Y6GeSb3Se2 (C2/m, no. 12)
functional: r2SCAN+rVV10
Bader partial charge averaged over Y sites: 1.74 e
Bader partial charge averaged over Ge sites: -2.12 e
Bader partial charge averaged over Sb sites: -1.77 e
Bader partial charge averaged over Se sites: -1.52 e

PtCu2Zn (I-4m2, no. 119)
functional: r²SCAN
Bader partial charge averaged over Pt sites: -0.86 e
Bader partial charge averaged over Cu sites: 0.18 e
Bader partial charge averaged over Zn sites: 0.50 e

NiPdGaAl (P4mm, no. 99)
functional: r²SCAN
Bader partial charge averaged over Ni sites: -1.07 e
Bader partial charge averaged over Pd sites: -1.16 e
Bader partial charge averaged over Ga sites: 0.37 e
Bader partial charge averaged over Al sites: 1.86 e

Sm2Pd2In (P4/mbm, no. 127)
functional: r²SCAN
Bader partial charge averaged over Sm sites: 1.50 e
Bader partial charge averaged over Pd sites: -1.25 e
Bader partial charge averaged over In sites: -0.50 e

Sr6Ge5N2 (Pmmn, no. 59)
functional: r²SCAN
Bader partial charge averaged over Sr sites: 1.37 e
Bader partial charge averaged over Ge sites: -0.91 e
Bader partial charge averaged over N sites: -1.82 e

FrNiTiOF5 (Imma, no. 74)
functional: r2SCAN+U
Bader partial charge averaged over Fr sites: 0.96 e
Bader partial charge averaged over Ni sites: 1.52 e
Bader partial charge averaged over Ti sites: 2.50 e
Bader partial charge averaged over O sites: -1.16 e
Bader partial charge averaged over F sites: -0.76 e

Hf4InSiC2 (P-6m2, no. 187)
functional: r²SCAN
Bader partial charge averaged over Hf sites: 1.67 e
Bader partial charge averaged over In sites: -0.94 e
Bader partial charge averaged over Si sites: -1.22 e
Bader partial charge averaged over C sites: -2.25 e

CeGeI6 (C2/m, no. 12)
functional: r2SCAN+rVV10
Bader partial charge averaged over Ce sites: 1.83 e
Bader partial charge averaged over Ge sites: 0.79 e
Bader partial charge averaged over I sites: -0.44 e

SrAg2In (P63/mmc)
functional: r²SCAN
Bader partial charge averaged over Sr sites: 1.41 e
Bader partial charge averaged over Ag sites: -0.66 e
Bader partial charge averaged over In sites: -0.09 e

ScAuAl4Ge2 (R-3m, no. 166)
functional: r²SCAN
Bader partial charge averaged over Sc sites: 1.56 e
Bader partial charge averaged over Au sites: -4.13 e
Bader partial charge averaged over Al sites: 1.87 e
Bader partial charge averaged over Ge sites: -2.45 e

SrGa2P2 (P21/c, no. 14)
functional: r²SCAN
Bader partial charge averaged over Sr sites: 1.49 e
Bader partial charge averaged over Ga sites: 0.55 e
Bader partial charge averaged over P sites: -1.29 e

Rb2MnVS4 (Fddd, no. 70)
functional: r2SCAN+rVV10
Bader partial charge averaged over Rb sites: 0.84 e
Bader partial charge averaged over Mn sites: 1.09 e
Bader partial charge averaged over V sites: 1.51 e
Bader partial charge averaged over S sites: -1.07 e